Calculations on cubic antiperovskite K3OI with PBE yield a volumetric mass density of 2.78 g/cm3, an energy above the convex hull of competing phases of -8 meV/atom and a cohesive energy per atom of 2.66 eV/atom.

Calculations on the iron molybdenum oxide FeMo2O4 (I4_1/amd, No. 141) with r2SCAN+U yield a volumetric mass density of 6.07 g/cm3 and an energy above the convex hull of competing phases of -12 meV/atom.